DFT results

- HgLi2Se (space group Fm-3m, #225): DFT (PBEsol) lowest q = 0 optical phonon frequency ν_opt (minus sign if imaginary) 52.29 cm^-1
- LaYAuZn (space group F-43m): AM05 lowest q = 0 optical phonon frequency ν_opt (minus sign if imaginary) 57.55 cm^-1
- Pb3ZnS4 (space group P4/mmm): DFT (PBEsol) lowest q = 0 optical phonon frequency ν_opt (minus sign if imaginary) -147.5 cm^-1
- Zn2ZrY (space group Amm2, #38): DFT (PBEsol) lowest q = 0 optical phonon frequency ν_opt (minus sign if imaginary) 109.8 cm^-1
- TiGeO4 (space group I-4m2, #119), -1.2% biaxial strain in the (110) plane: DFT (r2SCAN) lowest q = 0 optical phonon frequency ν_opt (minus sign if imaginary) 191.9 cm^-1, direction-averaged optical dielectric constant 4.843, n∞ (orientational average) 2.201
- Na2ThAs2 (space group P-3m1): PBEsol+D4+SOC lowest q = 0 optical phonon frequency ν_opt (minus sign if imaginary) 111.5 cm^-1
- Ta3In (space group P4/mmm), +2.4% biaxial strain in the (100) plane: DFT (PBEsol) lowest q = 0 optical phonon frequency ν_opt (minus sign if imaginary) 100.7 cm^-1
- NbYO4 (space group P21/c, #14): DFT (PBEsol) lowest q = 0 optical phonon frequency ν_opt (minus sign if imaginary) -134.9 cm^-1, direction-averaged optical dielectric constant 5.457, n∞ (orientational average) 2.336